Computed values

* O diffusion along the Σ7 (21-30)[0001] symmetric tilt grain boundary in hcp Ru: RPBE (remark: the same calculation in r2SCAN missed its lab check) E$_{m}$(O_i) along [0001] 0.67 eV, E$_{m}$(O_i) along [4-510] 2.13 eV
* transgranular (lattice) diffusion of O in fcc Ir: DFT-r2SCAN (remark: this method missed its lab check) migration barrier of interstitial O 2.56 eV
* intergranular diffusion of O along the Σ9 (114)[1-10] symmetric tilt boundary in fcc Cu: DFT-r2SCAN (remark: this method missed its lab check) E$_{m}$(O_i) along [1-10] 0.48 eV, E$_{m}$(O_i) along [22-1] 1.11 eV